HSE06 predicts that AlBN₂ (Cm, no. 8) has a calculated bandgap energy of 4.22 eV.
HISS predicts that Cd2SnSiN4 (I-4) (on the lattice of Zn2SnSiN4) has a calculated bandgap energy of 3.05 eV.
PBEsol gives Te₅Tl₂ (I4/m, no. 87) a calculated bandgap energy of 0.00 eV.
DSH gives HfMgO₅Si (Cc, no. 9) (under an applied pressure of 4 GPa) a calculated bandgap energy of 8.09 eV.
HSE06 gives CaCd3O4 (Pm-3m) a calculated bandgap energy of 1.23 eV.
sX-LDA gives AuAlSe2 (P2/c) a calculated bandgap energy of 1.47 eV.
LDA predicts that Cu2HgSnSe3Te (Cm) (-1% biaxial strain in the (010) plane) has a calculated bandgap energy of 0.00 eV.
PBEsol+D3(BJ) predicts that ordered InTe₀.₅Se₀.₅ (P1, no. 1) (remark: doubtful: it relaxed to a cell whose proportions differ from the given one's by over 8%) has a calculated bandgap energy of 0.09 eV.
sX-LDA predicts that Ag₂GeHgSe₂Te₂ (Fmm2, no. 42) (ε = +3% along [100], all other strain components zero) has a calculated bandgap energy of 0.21 eV.
PBEsol predicts that IrLiS₂ (P6₃/mmc, no. 194) has a calculated bandgap energy of 0.73 eV.
PBEsol0 gives CsRhTe₂ (R-3m, no. 166) a calculated bandgap energy of 1.77 eV.
HSE06 predicts that zirconium ditelluride (P2₁/m, no. 11) has a calculated bandgap energy of 0.52 eV.